gaseous SnH2Br, name: bromodihydridotin
functional: binary-encounter-Bethe (BEB) theory on Hartree-Fock orbitals with an ωB97M-V threshold
remark: this method missed its lab check
peak total electron-impact ionisation cross-section: 9.13 Å²

gaseous MoCl5(NHtBu), name: (tert-butylamido)pentachloromolybdenum
functional: binary-encounter-Bethe (BEB) theory on G0W0 levels//ωB97X-D3(BJ)
remark: not checked against measurements
peak total electron-impact ionisation cross-section: 36.6 Å²
electron energy at the ionization cross section maximum: 70 eV

gaseous SbCl2, name: antimony dichloride
functional: binary-encounter-Bethe (BEB) theory on Hartree-Fock orbitals with an ωB97M-V threshold
remark: this method missed its lab check
peak total electron-impact ionisation cross-section: 10.6 Å²

gaseous V(O)H2, name: dihydridooxovanadium
functional: binary-encounter-Bethe (BEB) theory on G0W0 levels//ωB97X-D3(BJ)
remark: not checked against measurements
peak total electron-impact ionisation cross-section: 6.36 Å²
electron energy at the ionization cross section maximum: 84 eV

gaseous RuF3, name: ruthenium trifluoride
functional: binary-encounter-Bethe (BEB) theory on G0W0 levels//ωB97X-D3(BJ)
remark: not checked against measurements
peak total electron-impact ionisation cross-section: 8.69 Å²
electron energy at the ionization cross section maximum: 106 eV

gaseous Al(O2CH), name: (formato)aluminium
functional: binary-encounter-Bethe (BEB) theory on Hartree-Fock orbitals with an ωB97M-V threshold
remark: this method missed its lab check
peak total electron-impact ionisation cross-section: 7.31 Å²

gaseous Mg(SiH3)Cl, name: chloro(silyl)magnesium
functional: binary-encounter-Bethe (BEB) theory on Hartree-Fock orbitals with an ωB97M-V threshold
remark: this method missed its lab check
peak total electron-impact ionisation cross-section: 10.6 Å²

gaseous ReO2Me, name: methyldioxorhenium
functional: binary-encounter-Bethe (BEB) theory on G0W0 levels//ωB97X-D3(BJ)
remark: not checked against measurements
peak total electron-impact ionisation cross-section: 11.2 Å²
electron energy at the ionization cross section maximum: 82 eV

gaseous SnEtCl3, name: trichloro(ethyl)tin
functional: binary-encounter-Bethe (BEB) theory on G0W0 levels//ωB97X-D3(BJ)
remark: this method missed its lab check
peak total electron-impact ionisation cross-section: 19.5 Å²

gaseous GaCl(NEtMe), name: chloro(ethylmethylamido)gallium
functional: binary-encounter-Bethe (BEB) theory on Hartree-Fock orbitals with an ωB97M-V threshold
remark: this method missed its lab check
peak total electron-impact ionisation cross-section: 16.1 Å²

gaseous AsHF2, name: difluoroarsine
functional: binary-encounter-Bethe (BEB) theory on Hartree-Fock orbitals with an ωB97M-V threshold
remark: this method missed its lab check
peak total electron-impact ionisation cross-section: 5.24 Å²

gaseous AlMe(NCO), name: (isocyanato)(methyl)aluminium
functional: binary-encounter-Bethe (BEB) theory on Hartree-Fock orbitals with an ωB97M-V threshold
remark: this method missed its lab check
peak total electron-impact ionisation cross-section: 10.0 Å²

gaseous CF3SH, name: trifluoromethanethiol
functional: binary-encounter-Bethe (BEB) theory on G0W0 levels//ωB97X-D3(BJ)
remark: this method missed its lab check
peak total electron-impact ionisation cross-section: 8.46 Å²

gaseous GaBr3(PMe3), name: tribromo(trimethylphosphine)gallium
functional: binary-encounter-Bethe (BEB) theory on Hartree-Fock orbitals with an ωB97M-V threshold
remark: this method missed its lab check
peak total electron-impact ionisation cross-section: 25.9 Å²

gaseous TiCpH3, name: (cyclopentadienyl)trihydridotitanium
functional: binary-encounter-Bethe (BEB) theory on G0W0 levels//ωB97X-D3(BJ)
remark: not checked against measurements
peak total electron-impact ionisation cross-section: 16.9 Å²
electron energy at the ionization cross section maximum: 72 eV

gaseous PtF, name: platinum monofluoride
functional: binary-encounter-Bethe (BEB) theory on G0W0 levels//ωB97X-D3(BJ)
remark: not checked against measurements
peak total electron-impact ionisation cross-section: 8.64 Å²
electron energy at the ionization cross section maximum: 82 eV